Simulation summary

crystal  symmetry  system  theory  remark  surface energy σ [J/m²]
TaFeB  P-62m  (10-10)-oriented surface, 20.5 Å thick  r²SCAN  doubtful: it includes the strain energy of another functional's geometry  3.88
barium polonide (BaPo)  Fm-3m  (110)-oriented surface, 7.5 Å thick  HSE  -  0.53